Crystal; Space group; System; Theory; Remark; Result; experiment
tetragonal indium tin selenide In₄SnSe₈; I4̄; -; r2SCAN+rVV10; -; average volume per atom 29.3 Å^3/atom; -
orthorhombic Al₂GeO₅; Pnnm; -; DFT (r2SCAN); -; "conduction-band density of states effective mass 0.42 mₑ; density of states effective mass of holes mdh 3.82 mₑ; closest approach in energy of the next band to the lowest conduction band in the vicinity of the CBM 2.02 eV; minimum directional electron effective mass 0.42 mₑ; electron effective mass in the heaviest direction 0.44 mₑ; magnitude of the exchange splitting of the conduction band edge 0.00 eV"; -
orthorhombic TiRh₂ intermetallic; Cmmm; -; DFT (r2SCAN); -; net spin moment 0.00 μB per atom; -
δ-Ni₅Ga₃; -; -; DFT (r2SCAN); -; E_f -0.35 eV per atom; -
hexagonal In₂SeS₂; P6₁; -; hybrid DFT (HSE06); -; "calculated lowest direct bandgap 2.49 eV; bandgap calculated with spin–orbit coupling (SOC) 2.45 eV; ρ_calc 4.37 g/cm3; energy relative to the most stable decomposition products 10 meV atom⁻¹"; -
tetragonal cobalt silicide CoSi₄(100) slab; I4/mmm; spin-restricted; DFT (r2SCAN); -; surface energy per unit area 1.29 J/m^2; -
Bi2Ti2O7; Fd-3m; (411) surface; DFT (r2SCAN); perhaps lowered by a distortion; surface energy per unit area 0.99 J/m^2; -
tetragonal AgCu₂PTe₄; I4̄2m; -; r2SCAN+rVV10; -; E_f -0.01 eV per atom; -
tetragonal Pb₂ZrTiO₆ (PZT 50/50); P4mm; -; hybrid DFT (HSE06); -; E_f -2.45 eV per atom; -
Ruddlesden-Popper Ba₂ZrO₄; I4/mmm; -; an optimally tuned hybrid (PBE-based); -; "tuned short-range exact-exchange admixture 23.3 %; quadratic spread of the Wannier function used to tune the functional 1.63 Å²"; -
CeCuAl; P-62m; (11-21) surface; DFT (r2SCAN); -; "E_ads(H) from r2SCAN -0.75 eV; r²SCAN adsorption energy of CH₃ -0.07 eV; atomic hydrogen adsorption energy minus CH₃ adsorption energy from the r²SCAN meta-GGA -0.69 eV"; -
Cs3Mo2N5; I41; -; DFT (r2SCAN); -; net spin moment 0.00 μB per atom; -
trigonal InGeS₃; P3̄1m; -; HSE06+D3; -; calculated electronic band gap 1.92 eV; -
cubic Li₂PdSn intermetallic; F4̄3m; (111) surface; RPBE; -; RPBE ΔE_ads(*H) -0.23 eV; -
orthorhombic-I zirconia; Pbca; -; a fit to the RPA's screening (on r2SCAN's bands); -; range-separation parameter 1.47 Å⁻¹; -
tetragonal CuGa₂AsTe₂; I4̄m2; -; hybrid DFT (HSE06); -; calculated electronic band gap 0.87 eV; -
orthorhombic mercury beryllium telluride Hg₂BeTe₃(110) slab; Cmc2₁; -; DFT (r2SCAN); -; surface energy per unit area 0.17 J/m^2; -
hexagonal scandium telluride Sc₅Te₃; P6₃/mcm; -; r2SCAN+rVV10; -; incompressibility 77 GPa; -
rhombohedral Zr₅C₃N₂; R3̄m; -; DFT (r2SCAN); -; incompressibility 243 GPa; -
monoclinic yttrium bismuth oxide YBiO₄; P2/c; -; hybrid DFT (HSE06); -; calculated electronic band gap 2.16 eV; -
triclinic scandium titanium nitride ScTi₉N₉(1̄21) slab; P1̄; -; DFT (r2SCAN); on (−121), O next to Sc, H to N and Sc; "r2SCAN H₂O* dissociation barrier 0.30 eV; r²SCAN transition state energy for dissociative chemisorption of H₂O -0.388 eV"; -
δ-yttrium sulfide; P2₁/m; -; DD-r2SCANH with spin-orbit coupling; -; calculated electronic band gap 2.84 eV; band gap = 2.58 eV (monoclinic)
monoclinic Cu₂GeSe₂S; Cc; -; DFT (r2SCAN); -; "ρ_calc 5.28 g/cm3; energy relative to the most stable decomposition products 10 meV atom⁻¹; E_coh 3.61 eV per atom"; -
trigonal Na₈Tl₇Ni₈ScF₄₈(0001) slab; P312; -; DFT (r2SCAN); -; surface energy per unit area 0.30 J/m^2; -
rhombohedral ordered Hf₀.₈Zr₀.₂N; R3̄m; -; DFT (r2SCAN); -; "modulus of rigidity (G) 161 GPa; elastic modulus (E) 402 GPa"; -
tetragonal BaCaBi intermetallic; I4/mmm; -; r2SCAN+rVV10; -; net spin moment 0.07 μB per atom; -
orthorhombic niobium iridium silicide Nb₃₆IrSi₂₃(110) slab; Pmm2; -; DFT (r2SCAN); -; surface energy per unit area 2.22 J/m^2; -
tetragonal bismuth gallium niobium sulfide Bi₇Ga₁₆NbS₃₂; I4; -; r2SCANh; -; "bandgap calculated with spin–orbit coupling (SOC) 1.85 eV; ρ_calc 4.45 g/cm3; energy relative to the most stable decomposition products 38 meV atom⁻¹"; -
RuPt8Ga7Sn8; F-43m; -; DFT (r2SCAN); -; "modulus of rigidity (G) 26 GPa; elastic modulus (E) 73 GPa"; -
zinc-blende MgSe; F-43m; Cl on Se's site; the study of a defect (r2SCAN+rVV10, against HSE06's band edges); -; defect formation energy (DFE) with EF at the center of the band gap, under defect-favoring growth conditions -0.08 eV; -
spinel zinc gallate; Fd3̄m; spin-restricted; r2SCAN+U+rVV10; -; E_f -2.10 eV per atom; -
CsZr2Sb3O12; R-3c; -; DFT (r2SCAN); -; calculated lowest direct bandgap 3.87 eV; -